Computed values

Formula & Functional & Remark & Result \\
\hline
non-crystalline Si$_{0.64}$Ca$_{0.23}$Zr$_{0.13}$O$_{x}$N$_{y}$ (N/(N+O) = 0.44) & r2SCAN with HSE06's shift & a learned potential made the glass & computed Tauc gap 3.705 eV; refractive index at 633 nm 1.909 \\
amorphous Hf53Si47 oxide & r2SCAN with HSE06's shift & a learned potential made the glass & computed Tauc gap 5.787 eV; refractive index at 633 nm 1.804 \\
non-crystalline B$_{0.58}$Al$_{0.42}$O$_{1.5}$ & r2SCAN with HSE06's shift & a learned potential made the glass & computed Tauc gap 6.986 eV; refractive index at 633 nm 1.565 \\
non-crystalline Si$_{0.39}$Mg$_{0.35}$B$_{0.26}$O$_{x}$N$_{y}$ (N/(N+O) = 0.22) & r2SCAN with HSE06's shift & a learned potential made the glass & computed Tauc gap 5.613 eV; refractive index at 633 nm 1.674 \\
non-crystalline Si$_{0.29}$B$_{0.28}$Al$_{0.27}$Zr$_{0.16}$O$_{x}$N$_{y}$ (N/(N+O) = 0.19) & r2SCAN with HSE06's shift & a learned potential made the glass & computed Tauc gap 4.562 eV; refractive index at 633 nm 1.753 \\
non-crystalline Ge$_{47}$S$_{18}$Se$_{16}$Te$_{19}$ & r2SCAN with HSE06's shift & a learned potential made the glass; this method failed a lab check: Tauc gap, between like materials & computed Tauc gap 0.705 eV \\
amorphous Al66Hf34 oxide & r2SCAN with HSE06's shift & a learned potential made the glass & computed Tauc gap 5.905 eV; refractive index at 633 nm 1.854 \\
non-crystalline Si$_{0.59}$Zr$_{0.22}$Al$_{0.19}$O$_{x}$N$_{y}$ (N/(N+O) = 0.59) & r2SCAN with HSE06's shift & a learned potential made the glass & computed Tauc gap 3.675 eV; refractive index at 633 nm 2.069 \\
non-crystalline Ge$_{41}$Te$_{59}$ & r2SCAN with HSE06's shift & a learned potential made the glass; this method failed a lab check: Tauc gap, between like materials & computed Tauc gap 0.403 eV \\
non-crystalline Ge$_{0.63}$Nb$_{0.29}$Ti$_{0.08}$O$_{2.145}$ & r2SCAN with HSE06's shift & a learned potential made the glass & computed Tauc gap 4.720 eV; refractive index at 633 nm 1.838 \\
non-crystalline Ta$_{0.53}$Zr$_{0.26}$Ti$_{0.16}$Ge$_{0.05}$O$_{2.265}$ & r2SCAN with HSE06's shift & a learned potential made the glass & computed Tauc gap 4.627 eV; refractive index at 633 nm 2.135 \\
non-crystalline Hf$_{0.39}$Zr$_{0.33}$Al$_{0.28}$O$_{1.86}$ & r2SCAN with HSE06's shift & a learned potential made the glass & computed Tauc gap 5.410 eV; refractive index at 633 nm 2.039 \\
non-crystalline Si$_{0.48}$Al$_{0.33}$B$_{0.19}$O$_{1.74}$ & r2SCAN with HSE06's shift & a learned potential made the glass & computed Tauc gap 6.930 eV; refractive index at 633 nm 1.522 \\
non-crystalline Y$_{0.39}$Si$_{0.33}$Al$_{0.28}$O$_{1.665}$ & r2SCAN with HSE06's shift & a learned potential made the glass & computed Tauc gap 6.074 eV; refractive index at 633 nm 1.750 \\
amorphous Zr54Y46 oxynitride with 5% N & r2SCAN with HSE06's shift & a learned potential made the glass & computed Tauc gap 4.486 eV; refractive index at 633 nm 2.112 \\
non-crystalline Si$_{0.54}$Ca$_{0.37}$B$_{0.09}$O$_{x}$N$_{y}$ (N/(N+O) = 0.43) & r2SCAN with HSE06's shift & a learned potential made the glass & computed Tauc gap 5.157 eV; refractive index at 633 nm 1.803 \\
non-crystalline Ga$_{0.71}$Si$_{0.29}$O$_{1.645}$ & r2SCAN with HSE06's shift & a learned potential made the glass & computed Tauc gap 3.996 eV; refractive index at 633 nm 1.739 \\
non-crystalline Zr$_{0.6}$Al$_{0.28}$Hf$_{0.12}$O$_{1.86}$ & r2SCAN with HSE06's shift & a learned potential made the glass & computed Tauc gap 5.269 eV; refractive index at 633 nm 2.086 \\
amorphous Al73Si27 oxide & r2SCAN with HSE06's shift & a learned potential made the glass & computed Tauc gap 5.889 eV; refractive index at 633 nm 1.625 \\
non-crystalline La$_{0.56}$Al$_{0.27}$Hf$_{0.17}$O$_{x}$N$_{y}$ (N/(N+O) = 0.23) & r2SCAN with HSE06's shift & a learned potential made the glass & computed Tauc gap 3.857 eV; refractive index at 633 nm 2.117 \\
non-crystalline Hf$_{0.74}$Ti$_{0.18}$Si$_{0.08}$O$_{2}$ & r2SCAN with HSE06's shift & a learned potential made the glass & computed Tauc gap 4.314 eV; refractive index at 633 nm 2.079 \\
non-crystalline Ta$_{0.53}$Ti$_{0.47}$O$_{2.265}$ & r2SCAN with HSE06's shift & a learned potential made the glass & computed Tauc gap 4.266 eV; refractive index at 633 nm 2.223 \\
non-crystalline Si$_{0.38}$Al$_{0.31}$Hf$_{0.31}$O$_{1.845}$ & r2SCAN with HSE06's shift & a learned potential made the glass & computed Tauc gap 6.115 eV; refractive index at 633 nm 1.726 \\
non-crystalline Hf$_{0.74}$Zr$_{0.18}$La$_{0.08}$O$_{x}$N$_{y}$ (N/(N+O) = 0.37) & r2SCAN with HSE06's shift & a learned potential made the glass & computed Tauc gap 3.403 eV; refractive index at 633 nm 2.391 \\